[r2SCAN meta-GGA] Au in Fm-3m, Rh migration by the vacancy mechanism, on Au's site, paired with a vacancy of Au: Bader charge on Rh at the saddle point = 0.17 e, m_Rh at the TS = 0 Bohr magnetons, V_rel (saddle point) = -6.6 Å3, shortest Rh–Au separation in the transition-state geometry = 2.67 Å
[r2SCAN on r2SCAN+rVV10 geometries] clean Rh(111), surface Rh atom (bonded to 9 Rh, and to Cl and W of the adsorbate; 0.2 Å above the adsorbate-free surface's top heavy atom; one of 2 alike) beside intact adsorbed WCl5, coverage 1.01 per nm² (remark: includes a rearrangement of the slab; may be in another magnetic state; at best metastable, as a reacted form is lower): net Bader charge of the rhodium atom in the ground state = 0.01 e, Rh Bader charge (core-hole state, incl. hole charge) = -0.10 e
[r2SCAN meta-GGA] amorphous silicon oxycarbide with 9% C and without H, containing one interstitial Rh atom, charge +3, mean over cells' lowest sites (remark: the glass is a bond-switching model): Bader partial charge of rhodium = 0.69 e, total magnetisation = 0.0 Bohr magnetons
[r2SCAN meta-GGA] Ni2Si in Pnma, orthorhombic, substitutional Rh on the Si site: partial charge on rhodium from Bader analysis = -0.37 e, μ(Rh) = 0 Bohr magnetons, relaxation volume = 5.1 Å3, nearest Rh–Ni separation = 2.43 Å, nearest Rh–Si separation = 2.63 Å
[r2SCAN meta-GGA] interstitially incorporated Rh in amorphous LaAlO3, charge +1, mean over cells' lowest sites (remark: a learned potential made the glass): Bader partial charge of rhodium = 0.45 e, total magnetisation = 0.0 Bohr magnetons
[r2SCAN meta-GGA] an extra Rh atom in phosphosilicate glass with one P to eight Si, charge +2, mean over cells' lowest sites (remark: the glass is a bond-switching model): Bader partial charge of rhodium = 1.20 e, total magnetisation = 1.7 Bohr magnetons
[r2SCAN meta-GGA] AlIr in Pm-3m, cubic, Rh diffusion by exchange with a vacancy, on Ir's site, paired with a vacancy of Ir: rhodium Bader net charge in the minimum-energy state = -1.68 e, magnetic moment of Rh in the lowest-energy state = 0 Bohr magnetons, defect relaxation volume in the ground state = -6.0 Å3, d_min(Rh-Al) in the lowest-energy configuration = 2.58 Å, d_min(Rh-Ir) in the lowest-energy configuration = 2.99 Å
[r2SCAN meta-GGA] interstitially incorporated Rh in amorphous GeS2, charge 0, mean over cells (remark: a learned potential made the glass; the guest binds to a flaw of the glass in some cells): Rh Bader charge, initial configuration of migration = 0.19 e, M_tot (initial state of migration) = 1 Bohr magnetons, dNN(Rh) in the initial state of migration = 2.32 Å, elastic strain energy of the glass network at the start of migration = 1.43 eV
[r2SCAN meta-GGA] Ta4N3 in I4/mmm, tetragonal, Rh(i) diffusion, vacancy-ordered rock-salt structure: rhodium Bader net charge in the minimum-energy state = -1.43 e, magnetic moment of Rh in the lowest-energy state = 0 Bohr magnetons, defect relaxation volume in the ground state = 16.1 Å3, d_min(Rh-Ta) in the lowest-energy configuration = 2.33 Å
[r2SCAN meta-GGA] Mo2C in Pbcn, orthorhombic, substitutional Rh on the C site: partial charge on rhodium from Bader analysis = -0.97 e, μ(Rh) = 0 Bohr magnetons, relaxation volume = 13.6 Å3, nearest Rh–Mo separation = 2.28 Å